Computed values

r²SCAN+rVV10 shifted to the HSE06 gap predicts that NH4SbO2 (space group No. 14) has a lowest photon energy with direct absorption coefficient α_dir ≥ 1 μm⁻¹ of 4.27 eV, a calculated onset energy in excess of the band gap Eg of 0.38 eV, a lowest photon energy with direct absorption coefficient α_dir ≥ 10 μm⁻¹ of 4.52 eV, an α_direct at λ = 589 nm of 0.00 per μm and a maximum theoretical PV efficiency for a 0.5-micrometer-thick absorber (direct absorption only) of 0.0 %.

hybrid DFT (HSE06) gives CeTh4O10 (space group No. 166) a calculated band gap Eg of 3.5 eV.

DFT (r2SCAN) predicts that Sr2RhSnO6 (space group P21/c) has a b-axis hole mass mh,b of 4.3 m_e, a hole effective mass at 6° from the c axis of 4.5 m_e and a hole effective mass at 6° from the normal to the bc plane of 10 m_e.

DFT (r2SCAN) gives TmCr2Si2 (space group No. 139) a mean Tm Bader volume of 15.3 Å^3, a mean Cr Bader volume of 13.2 Å^3 and a mean Si Bader volume of 20.4 Å^3.

r²SCAN+rVV10 predicts that HgCdBr2 (space group No. 166) has an ab-plane hole mass of 0.80 m_e and a hole effective mass along the c axis of 3.4 m_e.

r²SCAN+U predicts that CrSi4O10 (space group No. 2) has an electron DOS effective mass of 18 m_e, an effective density of states in the conduction band at 300 K of 1.9e+21 per cm³, a spacing of the two lowest conduction bands in the spin channel of the CBM of 0.02 eV, an opposite-spin CB edge relative to the overall CB minimum of 1.18 eV, an effective hole mass of 39 m_e and an effective hole mass for density of states calculations of 9.9 m_e.

DFT (r2SCAN) predicts that ScCu2Zn2 (space group No. 11) has an ε″ (interband, 0.5 eV) of 63, an ε″ (interband, 0.75 eV) of 43, an ε″ (interband, 1 eV) of 30, an ε″ (interband, 1.25 eV) of 27, an ε″ (interband, 1.5 eV) of 25 and an ε″ (interband, 2 eV) of 20.

r²SCAN with spin–orbit coupling gives YSi3N5 (space group P212121) a valence-band spin splitting of 0.00 meV and an energy separation of the spin-split conduction bands of 4 meV.